{"formula": "VNbCN", "sg": "R3m", "case": "-2.4% biaxial strain in the (0001) plane, other dimensions held", "xc": "r2SCAN", "mean nearest-neighbour distance [angstrom]": 2.076, "shortest center-to-vertex distance in the V coordination polyhedron [angstrom]": 1.998, "maximum distance from V to its first-shell neighbors [angstrom]": 2.162}
{"formula": "CaPCl", "sg": "I4mm", "xc": "optB88-vdW", "frequency of the lowest Γ-point optical mode (negative values denote imaginary frequencies) [cm-1]": -118.2}
{"formula": "Ca3Ag3AsP2", "sg": "P-6", "xc": "PBEsol", "calculated band gap E_g [eV]": 0.00}
{"formula": "TiAl", "sg": "P-6m2", "case": "(0001) plane strained biaxially by -1%", "xc": "PBE", "mean atomic volume [Å3/atom]": 16.5}